r²SCAN gives NaNi₄H₈ (sodium nickel hydride) (No. 12) (remark: the crystal is unstable) an energy to give off H2 of -0.08 eV per molecule.